Computed values

1. nitrided SiO2 on the (0001) and (000-1) faces of 4H-SiC, C atom (bonded to 4 Si at 1.89 to 1.90 Å; 3.2 Å from the defect's centre; 3.2 Å into the 4H-SiC from the interface at the C face (000-1) of 4H-SiC) at interstitial H (charge +1; 2.3 Å into the 4H-SiC from the interface at the C face (000-1) of 4H-SiC) in a stack: HSE06 hybrid DFT (remark: one small model of the interface) net charge on C from ground-state IAO population analysis -1.06 e